Calculated properties

compound & symmetry & functional & DOS at E$_F$ [per eV per atom] \\
\hline
Ti2Ni9Al & P4/mmm & r2SCAN & 0.43 \\
BaSnSb$_2$ & I4/mcm & r2SCAN+rVV10 & 0.15 \\
CoTi$_4$Te$_8$ & C2/m & r2SCAN+rVV10 & 0.47 \\
W$_2$Ni$_5$Ir$_2$ & P$\bar{1}$ & r2SCAN & 0.80 \\